DFT results

We ran HSE06 hybrid DFT on Na2Ce3Br8 (#1) and found that its magnitude of the largest Ce magnetic moment within atomic spheres is 1.44 μB.

When SrCoF4 (#40) is calculated with HSE06 hybrid DFT, the magnitude of the largest Co magnetic moment within atomic spheres is 2.61 μB.

When MnCrF4 (#14) is calculated with HSE06 hybrid DFT, the magnitude of the largest Mn magnetic moment within atomic spheres is 4.23 μB and the magnitude of the largest Cr magnetic moment within atomic spheres is 3.10 μB.

We ran HSE06 hybrid DFT on Mg3Fe3(AsO4)4 (#14) and found that its magnitude of the largest Fe magnetic moment within atomic spheres is 3.44 μB.

When Ce2PaHfN4 (#10) is calculated with HSE06 hybrid DFT, the magnitude of the largest Ce magnetic moment within atomic spheres is 0.92 μB.

We ran HSE06 hybrid DFT on Li3Fe3O8 (#12) and found that its magnitude of the largest Fe magnetic moment within atomic spheres is 3.31 μB and its magnitude of the largest O magnetic moment within atomic spheres is 0.25 μB.

We ran HSE06 hybrid DFT on Tl2BaWF8 (P-1) and found that its magnitude of the largest W magnetic moment within atomic spheres is 0.90 μB.

When Cs3NaIrO6 (#167) is calculated with HSE06 hybrid DFT, the magnitude of the largest Ir magnetic moment within atomic spheres is 0.39 μB.